First-principles data

Within rVV10, AsIn3S2Se4 (space group #8) is found to have an atomic volume of 25.2 Å^3/atom.
Within EV93, Cs2HgPo2 (space group #12) is found to have a calculated minimum vertical band gap of 1.452 eV.
Zr2Co2Au (space group Immm) was studied in PET-OMat-S (machine-learned potential), where its lowest ω_opt(Γ) (< 0 if imaginary) equals 100.2 cm⁻¹.
Ta2AlC MAX phase (space group P63/mmc) (+2.4% biaxial strain in the (10-10) plane) was studied in DFT (r2SCAN), where its electronic density of states near the Fermi level (within about 0.2 eV) equals 0.318 states/eV per atom, its strain energy per atom equals 18.87 meV atom⁻¹ and its mean in-plane stress σ∥ (positive = tensile) equals 8.711 GPa.